DFT results

gaseous Cu(acac)(PMe3)⁺, doublet, cation of: (acetylacetonato)(trimethylphosphine)copper
functional: ωB97X-D3(BJ)
shortest distance from the central copper atom to a ligand oxygen atom: 1.825 angstrom
largest Cu–O separation between centre and ligand: 1.882 angstrom
distance between Cu and P: 2.262 angstrom
O–Cu–O angle: 99 degrees
minimum O-Cu-P angle: 95 degrees
largest angle subtended at Cu by O and P: 166 degrees